Formula  Space group  System  Functional  Remark  HSE06 limiting barrier height from GaN at the most stable surface [eV]
Sr3V2O8  R-3m  (10-11) surface  band alignment (HSE06, as a correction to r²SCAN)  about 1.4 eV more on a face of like energy; the crystal distorts in a learned potential  -0.40